Crystal	Space group	System	Theory	Remark	Result	lab value
GeAs<sub>2</sub>Te<sub>4</sub>	R-3m	-	HSE	-	computed widest band gap in the vicinity of the Fermi level 0.545 eV; computed HOMO-LUMO gap 0.545 eV	-
Pd<sub>2</sub>Si	P4/nmm	germanium substitutional on silicon, 1 in every 8 substituted	LDA	doubtful: it includes the strain energy of another functional's geometry	substitution energy E<sub>sub</sub> 0.50 eV	-
GaCrB<sub>2</sub>O<sub>6</sub>	R-3	hydrogen substitutional on oxygen, 1 in every 24 substituted	AM05	-	cell spin magnetic moment 13 μB; largest local magnetic moment (spin contribution) 3.515 μB	-
Al<sub>2</sub>Zn<sub>9</sub>Sc<sub>3</sub>	C2/m	lutetium substitutional on scandium (12-fold site), 1 in every 6 substituted	GGA-PBEsol	-	substitution energy E<sub>sub</sub> -0.09 eV	-
CoTi<sub>3</sub>Hf<sub>3</sub>Sb<sub>2</sub>	P-62m	-	optB88-vdW	-	DOS within ~0.4 eV of E<sub>F</sub> 0.909 states/eV per atom	-
beta-Ga<sub>2</sub>Se<sub>3</sub>	Cc	niobium substitutional on gallium (site 2 of 2), 1 in every 12 substituted	SevenNet-0 (machine-learned potential)	-	substitution energy E<sub>sub</sub> 0.29 eV	-
monoclinic GeBiSbTe₄	Pm, No. 6	-	GW (G0W0 from r²SCAN)	-	computed minimum direct energy gap 0.477 eV	GeBiSbTe4 (trigonal, R-3m): band gap 0.2 eV
BiTeSe<sub>4</sub>	P-1	two-dimensional crystal, 1L nanosheet	LDA	-	work function Φ 5.71 eV	-
GaAuCa<sub>2</sub>	Amm2	(010) facet, 4.1 Å thick film	r²SCAN+SOC	-	work function Φ 2.35 eV	-
β-W	-	(110) facet, 11.6 Å thick film	HSE03	-	work function Φ 4.72 eV	W (Im-3m): work function 5.1 eV (single crystal, (110) face, photoemission)
Sn<sub>3</sub>HfS<sub>5</sub>Se<sub>3</sub>	Pm	-	r²SCAN+rVV10+SOC	-	heat of formation -0.80 eV per atom	-
MgCa<sub>2</sub>O<sub>3</sub>	P-3m1	(11-20) facet, 4.9 Å thick film	rigid-ion Morse (force field)	-	γ<sub>surf</sub> 1.45 J m-2	-